DFT results

GGA-PBEsol gives SnGe (space group F-43m) a total energy with respect to the P2 structure of -67.63 meV atom⁻¹.